Simulation summary

ordered Mg0.8Zn0.2O in R-3m, rhombohedral, magnesium-site silver (site 2 of 2), 1 in 16
functional: PET-OMat-S (machine-learned potential)
substitution energy E_sub: 6.28 eV

GaB2P3 in I-4m2, S substituting for P (next to 2 B), 1 in 15
functional: GGA-PBE
substitution energy E_sub: 0.93 eV

Mo1 Si6 W2 in Fmmm, orthorhombic, tungsten-site zirconium, 1 in 6
functional: r²SCAN
substitution energy E_sub: 0.57 eV

Cd1 O7 Si2 Sn1 in C2, monoclinic, silicon-site bismuth, 1 in 6
functional: LDA
remark: doubtful: it includes the strain energy of another functional's geometry
substitution energy E_sub: 7.74 eV